Simulation summary

| Compound | Method | Remark | Reaction energy of formation from solid iridium, gaseous CH₄ and gaseous H₂ [eV] |
|---|---|---|---|
| Ir(MeCp) adsorbed on Ir(100) | r2SCAN+rVV10//rev-vdW-DF2 | the same calculation in rev-vdW-DF2 missed its lab check | 4.69 |